| Crystal | Space group | System | Theory | Remark | Result |
|---|---|---|---|---|---|
| gas-phase reaction Zn(C2H5)(dmap) → Zn(C2H5) + dmap | - | dmap: 1-dimethylamino-2-propoxide | ωB97M-V//PBE0-D3(BJ) | not checked against measurements | reaction enthalpy ΔrH at T = 298 K 407.6 kJ mol⁻¹ |
| gaseous C2H | - | name: ethynyl radical | r2SCAN-D4//ωB97X-D3(BJ) | - | IE_ad 11.34 eV |
| a-SiOₓ (x = 1.75, Si40O70 model) | - | reaction Si-O + H2O → Si-OH + H-O of one molecule with one Si-O bond, at one 1.63 Å bond picked as typical, with the attacked Si bonded to 4 O, and the leaving O to 2 Si at an angle of 139° to the bond, with the molecule beside it, before it reacts | r2SCAN+rVV10 | the glass is a bond-switching model | leaving-group distance d(Si–O_lg) at the attacked Si 1.62 angstrom; d(Si–O) between the attacked atom and the O from the molecule 3.23 angstrom; distance between the O of the molecule and the transferred H 0.97 angstrom; r(leaving O···transferred H) 3.80 angstrom |
| vacant O site in amorphous In–Ga–Zn oxide (In:Ga:Zn = 5:1:6) | - | 162-atom sample no. 2 | r2SCAN + transition-state theory | a learned potential made the glass; not checked against measurements; corrected for the glass's own relaxation | lg(D / cm² s⁻¹) at 100 °C for q = +2 -19.0; lg(D / cm² s⁻¹) at 200 °C for q = +2 -15.0; lg(D / cm² s⁻¹) at 300 °C for q = +2 -12.5; lg(D / cm² s⁻¹) at 400 °C for q = +2 -10.6 |
| amorphous InGaZnO4 | - | O atom (bonded to 2 In and 1 Ga; to 1 In, 1 Ga and 1 Zn without the defect; 2.58 Å from the defect) at interstitial H (charge -1; as H on metal; nearest metals In at 1.9 Å, Ga at 2.0 Å, Zn at 2.6 Å, Ga at 3.1 Å and Zn at 3.4 Å) | r²SCAN | not checked against measurements; a learned potential made the glass; usually not the lowest form at this charge; without the cell's charged background, about 0.2 eV higher per unit of positive charge; with the core hole its sign may differ | ΔEB(O 1s, initial state) with respect to the pristine-film O average -0.25 eV; defect-induced initial-state shift in the O 1s binding energy of the same atom -0.43 eV |
| GeAsSe | Pnna | interstitial Al | HSE | - | dNN(Al–Se) at q = +3 2.42 angstrom; dNN(Al–Se) at q = +1 2.47 angstrom; dNN(Al–Se) at q = -1 2.41 angstrom |
| 4L-MoS2 (AbA CaC AbA BcB) | - | sites lettered from the bottom, anions in capitals | optB86b-vdW | not checked against measurements | energy of the valence band top measured from the vacuum level above -5.589 eV; vacuum-aligned CBM (top-side vacuum reference) -4.573 eV |
| hydroxylated monoclinic HfO2(-111) surface (2.3 terminal OH/nm², 2.3 bridging OH/nm²) | - | surface Hf atom (bonded to 6 O and H; 1.6 Å below the adsorbate-free surface's top heavy atom; one of 2 alike) beside intact adsorbed SiH3(NiPr2), coverage 0.76 per nm² | HSE06 ΔSCF on r2SCAN+rVV10 geometries | its lab check passed, but had no case like this; less sure for a transition metal in a compound | XPS chemical shift of Hf 4f7/2 from the substrate component 0.06 eV |